Calculated properties

1. ScTaC (No. 164): r2SCAN V/N 15.4 Å^3/atom
2. Y3MnAu5 (R-3), (11-26) surface: RPBE DFT (RPBE) adsorption energy for H* -0.459 eV, E_ads of CO (RPBE) -1.08 eV, H adsorption energy minus CO adsorption energy (RPBE) 0.62 eV
3. HfCu (No. 129), spin polarization neglected: r2SCAN+rVV10 V/N 16.5 Å^3/atom
4. Ba₂ThS₄ (No. 55): r2SCAN net magnetization 0.00 μ_B/atom